First-principles data

Si<sub>2</sub>CGe [P3m1], +3% shear strain between [11-20] and [1-100] by PBE -> avg. NN distance r<sub>NN</sub> 2.054 Å, shortest bond length from C to its first coordination sphere 1.901 Å, longest C bond length in the first coordination shell 2.102 Å